Calculated properties

[r²SCAN+rVV10] Rb5GaAs2 (No. 166): absolute value of eQV_zz/h at the arsenic nucleus = 94.4 MHz, highest As NQR frequency = 47.2 MHz
[r²SCAN+U] Cs2KTiF6 (No. 71): density-of-states mass of conduction electrons = 9.6 m₀, N_c at 300 K = 7.5e+20 cm⁻³, energy offset of the next same-spin conduction band = 0.00 eV, energy separation to the opposite-spin conduction band minimum = 0.64 eV, density of states effective mass of holes = 14 m₀, effective density of states for holes at T = 300 K = 1.4e+21 cm⁻³
[r²SCAN] CaY3Mg2 (No. 123): partial DOS of Ca 3d states at E_F per eV and Ca atom = 0.66, partial DOS of Y 4d states at E_F per eV and Y atom = 1.52
[r²SCAN+rVV10 shifted to the HSE06 gap] LaMg3As3 (No. 148): ordinary refractive index at 589 nm = 3.48, index of refraction for c-polarized light (589 nm) = 3.99
[r²SCAN] Sr4Au3Zn (No. 25): Im ε_inter at ħω = 0.5 eV = 57, Im ε_inter at ħω = 0.75 eV = 45, Im ε_inter at ħω = 1 eV = 29, Im ε_inter at ħω = 1.25 eV = 19, Im ε_inter at ħω = 1.5 eV = 13, Im ε_inter at ħω = 2 eV = 5.9
[r²SCAN] Sc5CuGa4 (No. 123): CIELAB lightness L* = 78, CIE 1976 a* coordinate = 0.00, yellowness (b*) = 1, C* value in CIELAB color space = 1
[r²SCAN+rVV10 shifted to the HSE06 gap] C13H12ClNO (P21): absorption threshold for vertical transitions at α = 1 μm⁻¹ = 2.86 eV, computed excess of the optical onset over the energy gap = 0.10 eV, absorption threshold for vertical transitions at α = 10 μm⁻¹ = 2.93 eV, α_dir(589 nm) = 0.00 per μm, theoretical maximum power conversion efficiency of a 0.5 μm thick solar cell from direct absorption = 5.9 %
[r²SCAN+rVV10] ThSb (No. 221): g(E_F) = 0.52 per eV per atom
[r²SCAN+rVV10 shifted to the HSE06 gap] ordered CsI0.25Cl0.75 (No. 65): refractive index in the long-wavelength limit = 1.62, clamped-ion dielectric permittivity ε(∞) = 2.62, real refractive index (589 nm) = 1.64, long-wavelength birefringence = 0.003, Δn(589 nm) = 0.003, Abbe coefficient = 38
[r²SCAN+rVV10] Hg2Cr2TiS6 (No. 12): computed VBM–CBM gap = 0.0 eV
[r²SCAN] TaMoCo4 (F-43m): partial DOS of Ta 5d states at E_F per eV and Ta atom = 0.79, partial DOS of Mo 4d states at E_F per eV and Mo atom = 0.80, partial DOS of Co 3d states at E_F per eV and Co atom = 0.58
[r²SCAN] Ag2HgSiS4 (No. 31): density-of-states mass of conduction electrons = 0.21 m₀, N_c at 300 K = 2.4e+18 cm⁻³, gap to the next-higher conduction band = 0.79 eV, valence-band hole effective mass = 0.99 m₀, density of states effective mass of holes = 1.1 m₀, effective density of states for holes at T = 300 K = 2.9e+19 cm⁻³
[r²SCAN] ZrF4 (No. 141): nearest-neighbour Zr–F distance = 2.06 Å
[r²SCAN+U] Li4Cu3AcF12 (No. 204): absolute value of eQV_zz/h at the copper nucleus = 41.2 MHz, highest Cu NQR frequency = 20.9 MHz, V_zz at the Ac nucleus = 0.00 ×10²¹ V/m², V_zz at the F nucleus = 5.32 ×10²¹ V/m², η_Q(F) = 0.07
[r²SCAN+rVV10] BaAgTe2S4 (No. 121): σ_abs/V for a small spherical nanoparticle in water at λ = 400–700 nm = 24 μm²/μm³, σ_abs/V for a small spherical nanoparticle in water at λ = 700–1350 nm = 8.1 μm²/μm³
[r²SCAN] Rb2PaWO6 (No. 225): real part of the relative permittivity at 633 nm = 2.3, imaginary part of the dielectric constant at a wavelength of 633 nm = 1.0
[r²SCAN] Ba6Sn2Ge (P-62m): partial DOS of Ba 5d states at E_F per eV and Ba atom = 0.017, partial DOS of Sn 5s states at E_F per eV and Sn atom = 0.00, partial DOS of Sn 5p states at E_F per eV and Sn atom = 0.033, partial DOS of Ge 4s states at E_F per eV and Ge atom = 0.005, partial DOS of Ge 4p states at E_F per eV and Ge atom = 0.011
[r²SCAN+U+rVV10] MnSb2F8 (No. 12): V_zz at the Mn nucleus = 2.29 ×10²¹ V/m², η_Q(Mn) = 0.53, absolute value of eQV_zz/h at the manganese nucleus = 18.3 MHz, highest Mn NQR frequency = 5.22 MHz, V_zz at the Sb nucleus = -30.9 ×10²¹ V/m², η_Q(Sb) = 0.19
[r²SCAN] Mg6Ni2Sn (Immm): real part of the relative permittivity at 633 nm = -9.0, imaginary part of the dielectric constant at a wavelength of 633 nm = 23
[r²SCAN] BaRhIn6 (P4/mmm): Ba 5p electron count per atom (filled states) = 5.9, normalized first moment of the occupied Ba 5p projected density of states about E_F = -13.96 eV, Rh 4d electron count per atom (filled states) = 8.5, normalized first moment of the occupied Rh 4d projected density of states about E_F = -2.02 eV, In 5s electron count per atom (filled states) = 1.1, normalized first moment of the occupied In 5s projected density of states about E_F = -5.73 eV
[r²SCAN+rVV10] BaSe3 (No. 7): energy above hull (E_hull) = 60 meV atom⁻¹, cohesive energy (E_coh) = 3.79 eV atom⁻¹, density = 4.92 g/cm³ [measured: BaSe3 (BaS3 type, P-421m): density 5.52 g/cm³ (X-ray powder diffraction)]
[r²SCAN+rVV10] CsPbDyI6 (No. 149): average Bader charge of Cs = 0.84 e, average Bader charge of Pb = 1.03 e, average Bader charge of Dy = 1.91 e, average Bader charge of I = -0.63 e
[r²SCAN+rVV10 shifted to the HSE06 gap] C21H40N8O11 (No. 1): refractive index in the long-wavelength limit = 1.60, clamped-ion dielectric permittivity ε(∞) = 2.56, real refractive index (589 nm) = 1.62, long-wavelength birefringence = 0.062, Δn(589 nm) = 0.067, Abbe coefficient = 53
[r²SCAN+U+rVV10] K2MnCl5 (No. 107): effective density of states for holes at T = 300 K = 6.3e+19 cm⁻³, E(VB) − E(VB−1) in the spin channel of the valence-band maximum = 0.42 eV, depth of the opposite-spin valence-band top below the VBM = 0.59 eV